Calculated properties

HSE06 on r2SCAN geometries predicts that an In atom (bonded to 5 O; 3.90 Å from the defect) at interstitial H (charge -1; as a hydroxyl; nearest metals Zn at 2.3 Å, Ga at 2.3 Å, Ga at 2.5 Å, Ga at 2.6 Å and Zn at 2.9 Å) in non-crystalline InGaZnO4 (remark: such values missed their lab check, which had only other elements; a learned potential made the glass; it may ionize in a larger cell; metals trap two of the electrons, and in HSE06 such forms are almost never as stable as charge +1) has a quadrupole coupling constant C_Q of ¹¹⁵In of 315 MHz.